Calculated properties

GaTi4C2Se (space group #187); r²SCAN; density of electronic states g(E) within roughly 0.2 eV on either side of the Fermi level 0.259 states/eV per atom
NbGeO4 (space group I-4); HSE06; average volume per atom 22 Å3/atom
Pt3NiSi8 (space group #221); r²SCAN; average volume per atom 15 Å3/atom
W2S3Se (space group #160), -3.6% equibiaxial strain in (0001), other strain components zero; DD-r2SCANH+SOC; calculated bandgap energy 1.3 eV
Hf4Sr4O11 (space group #38); v2-sregTM; calculated Eg (direct) 0.971 eV
In3Al2N4Sb (space group R3m); SevenNet-l3i5 (machine-learned potential); incompressibility 90 GPa
TiPt2SSe5 (space group P3m1), +3% biaxial strain in the (0001) plane; v2-sregTM; density of electronic states g(E) within roughly 0.2 eV on either side of the Fermi level 0.239 states/eV per atom
Cu2CdSnTe4 (space group I-4); revPBE0; calculated bandgap energy 1.1 eV
Fe2La2SiGe3 (space group #6); HSE06; density of electronic states g(E) within roughly 0.4 eV on either side of the Fermi level 0.358 states/eV per atom
Si2CN4 (space group #41), uniaxially strained by +1% along [010], zero transverse strain; r²SCAN; electron effective mass m* 0.98 m_0
Ir3CrLa2P4 (space group #115); HSE06 (remark: doubtful: it includes the strain energy of another functional's geometry); E_form -1.2 eV per atom
FeSi (space group Pm-3m), +1% biaxial strain in the (111) plane; r2SCAN+rVV10 (remark: doubtful: the k-mesh, or the interpolation on it, may be too coarse); density of electronic states g(E) within roughly 0.2 eV on either side of the Fermi level 0.271 states/eV per atom; ⟨vF⟩ 1.494 10⁵ m/s
Pd2PtGe4 (space group #166); HISS; density of electronic states g(E) within roughly 0.2 eV on either side of the Fermi level 0.275 states/eV per atom
CdF2 (space group #62); HSE06; calculated bandgap energy 5.0 eV; vs experiment: CdF2 (cubic fluorite, Fm-3m): band gap 8.0 eV
AuO (space group #14); B3LYP; calculated bandgap energy 1.3 eV
Bi5Cu4Y2 (space group #139); r2SCAN+rVV10; density of electronic states g(E) within roughly 0.4 eV on either side of the Fermi level 0.313 states/eV per atom